monoclinic Ba₂SrY₂Cu₂PtO₁₀ [C2/m]
functional: r2SCAN meta-GGA
density: 6.73 g/cm³
energy above competing phases: -7 meV/atom
cohesive energy: 5.54 eV/atom

tetragonal Li₆ZnO₄ [P4₂/nmc]
functional: DD-RSH-CAM with spin-orbit coupling
calculated band gap: 7.69 eV